First-principles data

Zn2HgSe2Te (Cm) by PET-MAD-S 1.6 (machine-learned potential) → wavenumber of the lowest-lying optical phonon at the Brillouin zone centre (negative if imaginary) 26.61 cm⁻¹
Ga2AlB3N2P4 (Cm), -0.75% (001) biaxial strain by PBEsol → wavenumber of the lowest-lying optical phonon at the Brillouin zone centre (negative if imaginary) 73.05 cm⁻¹
Ba3CdO4 (Cmmm) by PBEsol+D3 → wavenumber of the lowest-lying optical phonon at the Brillouin zone centre (negative if imaginary) -106.1 cm⁻¹
Ca3Cd2Cu2As4 (P-3m1), -2.25% biaxial strain in the (11-20) plane by PBEsol → wavenumber of the lowest-lying optical phonon at the Brillouin zone centre (negative if imaginary) 50.41 cm⁻¹
BaCa4Cd (P4/mmm), +1.5% (001) biaxial strain by PBEsol → wavenumber of the lowest-lying optical phonon at the Brillouin zone centre (negative if imaginary) 39.82 cm⁻¹
Pt3Mg2Cu (P-3m1) by r2SCAN → wavenumber of the lowest-lying optical phonon at the Brillouin zone centre (negative if imaginary) 46.08 cm⁻¹
Y6Zn2AlIn3 (I4mm) by PBEsol → wavenumber of the lowest-lying optical phonon at the Brillouin zone centre (negative if imaginary) 68.87 cm⁻¹
rock-salt CaO (Fm-3m), -3% uniaxial strain along [110] by r2SCAN → wavenumber of the lowest-lying optical phonon at the Brillouin zone centre (negative if imaginary) 274.5 cm⁻¹